When a F substitutional on O (FO) (next to 2 Hf and 1 Mn) in monoclinic HfMnO4 [P2/c, no. 13] (1 in every 16 substituted) is calculated with PBEsol+DMFT (remark: not the ground state), the maximum PM-phase persistent d-shell moment is 3.889 μB and the instantaneous d-shell moment (maximum over sites) is 3.975 μB.

When a Zn substitutional on Mn (ZnMn) in B2 NiMn (with 12.5% zinc) is calculated with PBEsol+DMFT, the maximum PM-phase persistent d-shell moment is 3.531 μB and the instantaneous d-shell moment (maximum over sites) is 3.683 μB.

We ran PBEsol+DMFT on a Sn substitutional on Pb (SnPb) in tetragonal Pb2TiNbO6 [P4/mmm, no. 123] (1 in every 8 substituted) and found that its maximum PM-phase persistent d-shell moment is 0.157 μB and its instantaneous d-shell moment (maximum over sites) is 1.453 μB.

When the (11-20) surface of rhombohedral TiCoAl2 [R-3m, no. 166] (4.1 Å thick film) is calculated with PBEsol+DMFT, the maximum PM-phase persistent d-shell moment is 0.907 μB, the instantaneous d-shell moment (maximum over sites) is 1.766 μB and the quasiparticle mass enhancement factor m*/mb is 2.332.

When RuCu8 [C2/m] is calculated with PBEsol+DMFT, the maximum PM-phase persistent d-shell moment is 0.410 μB, the instantaneous d-shell moment (maximum over sites) is 1.482 μB and the quasiparticle mass enhancement factor m*/mb is 1.211.

We ran PBEsol+DMFT on tetragonal RbK2MoSe4 [I-42m, no. 121] and found that its maximum PM-phase persistent d-shell moment is 0.859 μB, its instantaneous d-shell moment (maximum over sites) is 1.894 μB and its quasiparticle mass enhancement factor m*/mb is 1.584.

We ran PBEsol+DMFT on NbAu2 [Cmmm] and found that its maximum PM-phase persistent d-shell moment is 0.135 μB, its instantaneous d-shell moment (maximum over sites) is 1.776 μB and its quasiparticle mass enhancement factor m*/mb is 1.121.

We ran PBEsol+DMFT on a B substitutional on N (BN) in cubic Co3CuN [Pm-3m, no. 221] (1 in every 8 substituted) and found that its maximum PM-phase persistent d-shell moment is 0.933 μB and its instantaneous d-shell moment (maximum over sites) is 1.617 μB.

When a (11-20) film of Mn3N (about 8 Å thick, with rhenium in place of the outermost manganese) is calculated with PBEsol+DMFT, the maximum PM-phase persistent d-shell moment is 0.315 μB, the instantaneous d-shell moment (maximum over sites) is 2.074 μB and the quasiparticle mass enhancement factor m*/mb is 1.273.

When TiAl3N4 [I4/mmm] is calculated with PBEsol+DMFT, the maximum PM-phase persistent d-shell moment is 0.366 μB, the instantaneous d-shell moment (maximum over sites) is 1.449 μB and the quasiparticle mass enhancement factor m*/mb is 1.565.

When the (100) surface of monoclinic CoGe2 (cobalt digermanide) [C2/m, no. 12] (3.6 Å thick film) is calculated with PBEsol+DMFT, the maximum PM-phase persistent d-shell moment is 0.102 μB, the instantaneous d-shell moment (maximum over sites) is 1.369 μB and the quasiparticle mass enhancement factor m*/mb is 1.191.

When the neutral N interstitial (N(i)) in tetragonal TbFe2Si2 [I4/mmm, no. 139] (25-atom supercell) is calculated with PBEsol+DMFT (remark: not the ground state), the maximum PM-phase persistent d-shell moment is 0.314 μB and the instantaneous d-shell moment (maximum over sites) is 1.692 μB.